Task: estimate the r²SCAN result for LiAlSi7As2 [P3m1].
Answer: incompressibility 65 GPa

Q: What does r2SCAN+rVV10 give for NH4Na2Tl3Be2InAlF14 [P1]?
A: The incompressibility is 38 GPa.

Task: estimate the r2SCAN+U result for Ti₅Ge₃O₁₆ [#115].
Answer: incompressibility 199 GPa

Task: estimate the r²SCAN result for La3Pd8Sb4 [Fm-3m].
Answer: incompressibility 109 GPa

Q: What does r²SCAN give for Mo₂VHf₂ScC₆ [#166]?
A: The incompressibility is 274 GPa.

Task: estimate the r²SCAN result for Be₈CuNi₄ [#166].
Answer: incompressibility 169 GPa

Q: What does r²SCAN give for MgSrLiNaF₆ [#4]?
A: The incompressibility is 62 GPa.

Q: What does r²SCAN give for Zr₄MgLiN₆ [#47]?
A: The incompressibility is 207 GPa.

Task: estimate the r2SCAN+D4 result for PtS₂ [#166].
Answer: incompressibility 46 GPa

Q: What does r²SCAN give for Al₃Zn₃Ti₂ [#47]?
A: The incompressibility is 116 GPa.

Measurements on Mn2SiO4 (Pnma) find a bulk modulus of 128 GPa (300 K, isothermal, isotropic average).
Task: estimate the r2SCAN+U result for Mn₂SiO₄ [#227].
Answer: incompressibility 186 GPa

Task: estimate the r²SCAN result for YB2C [Pbam].
Answer: incompressibility 185 GPa

Task: estimate the r²SCAN result for SnAlSr [#194].
Answer: incompressibility 42 GPa

Q: What does r²SCAN give for TaHfN [#129]?
A: The incompressibility is 236 GPa.

Q: What does r²SCAN give for vaterite LuBO₃ [#15]?
A: The incompressibility is 188 GPa.

Task: estimate the r²SCAN result for Ni₄AgO₅ [#12].
Answer: incompressibility 192 GPa